crystal & space group & method & formation energy [eV per atom] \\
\hline
CaNiSi & P4/nmm & DFT-r2SCAN & -0.6 \\